DFT results

In2CeLa2 (Immm, #71) / GGA-PBEsol (remark: doubtful: the cell and its end members may not have kept one structure) / excess enthalpy over a mechanical mixture of Immm La3In2 and Immm Ce3In2: 45.43 meV atom⁻¹